Simulation summary

Ag2Sc3AsTe4 [R-3m] by r²SCAN+rVV10 => G-modulus 28 GPa, Young's modulus E 74 GPa
Ca6FeN5 [Pbcm] by r2SCAN => G-modulus 39 GPa, Young's modulus E 100 GPa
GaSbS4 [I-4] by r²SCAN+rVV10 => G-modulus 13 GPa, Young's modulus E 33 GPa
Mg2TaN2 [P-3m1] by r²SCAN+rVV10 => G-modulus 83 GPa, Young's modulus E 210 GPa
NbSI3 [C2] by r²SCAN+rVV10 => G-modulus 10 GPa, Young's modulus E 24 GPa
NiPt7Si4 [P-42m] by r2SCAN => G-modulus 59 GPa, Young's modulus E 164 GPa
AlB2-type titanium diboride [P6/mmm] by r2SCAN => G-modulus 268 GPa, Young's modulus E 599 GPa; vs measured: shear modulus = 241 GPa (ceramic, ultrasonic velocity), Young's modulus = 551 GPa (hexagonal, ceramic, hot pressed)
Li5SnGe [R3m] by PBEsol => G-modulus 27 GPa, Young's modulus E 64 GPa
TiVN2 [R-3m] by r2SCAN => G-modulus 193 GPa, Young's modulus E 468 GPa
Li3Be3As2P [Cmme] by r2SCAN => G-modulus 40 GPa, Young's modulus E 97 GPa
Li3Ti4O8 [Pmm2] by r2SCAN => G-modulus 115 GPa, Young's modulus E 281 GPa
Cs4CdBi2 [R-3m] by r2SCAN => G-modulus 4 GPa, Young's modulus E 10 GPa
Ti2Ag5B2 [P-3m1] by r2SCAN => G-modulus 56 GPa, Young's modulus E 146 GPa
Zn2HfMo4N8 [P2/m] by r2SCAN => G-modulus 141 GPa, Young's modulus E 360 GPa
YTaIr2Sb2 [Pmn21] by r2SCAN => G-modulus 68 GPa, Young's modulus E 176 GPa
Hf5TaMo4Re2 [Amm2] by r2SCAN => G-modulus 71 GPa, Young's modulus E 191 GPa